compound, space group, case, theory, remark, result
(2×2)-O_hcp/Ru(0001) at θ_O = 0.25, -, "surface Ru atom (bonded to 9 Ru, and to C of the adsorbate; 1.2 Å below the adsorbate-free surface's top heavy atom) beside the adsorbed product of the step Pt(MeCp)Me3 → Pt(MeCp)Me2* + Me*, adsorption density 0.99 nm⁻²", r2SCAN on r2SCAN+rVV10 geometries, the product may have lower forms, ground-state QTAIM charge of Ru 0.14 e; q_Bader(Ru) with the core hole (hole charge included) -0.20 e
TiAlN2, "I4_1/amd, tetragonal", "vacancy-mediated migration of Ru, alloy with ordered site occupancy, diffusing atom at a N lattice site, forming a pair with a missing N atom", r2SCAN meta-GGA, -, "QB(Ru, TS) from Bader charge analysis -2.01 e; Ru magnetic moment at the saddle point 0.01 Bohr magnetons; defect relaxation volume in the saddle-point configuration 21.8 Å³; nearest ruthenium-nitrogen distance at the transition state 2.01 angstrom; nearest ruthenium-titanium distance at the transition state 2.16 angstrom; nearest ruthenium-aluminum distance at the transition state 2.20 angstrom"
clean (110) surface of RuAl, -, "surface Ru atom (bonded to 6 Al and 4 Ru, and to 2 Cl of the adsorbate; 0.2 Å above the adsorbate-free surface's top heavy atom) beside reacted MoCl5 (split into Cl4Mo (on Al and Ru) and Cl (on Al and Ru)), adsorption density 1.00 nm⁻²", r2SCAN on r2SCAN+rVV10 geometries, other products may be lower, ground-state QTAIM charge of Ru -1.17 e; q_Bader(Ru) with the core hole (hole charge included) -1.08 e
additional ruthenium atom in the amorphous Nb2O5 matrix, -, "q = +3 e, averaged over the simulation cells", r2SCAN meta-GGA, a learned potential made the glass, Bader charge of Ru at the transition state of migration 1.46 e; net spin moment at the transition state of migration 1 Bohr magnetons; nearest-neighbor distance of Ru at the transition state of migration 1.91 angstrom; distortion energy of the amorphous matrix at the saddle point for migration 4.19 eV